When Li2CaSiO4 in I-42m is calculated with DFT-r2SCAN, the calculated least direct gap is 6.74 eV.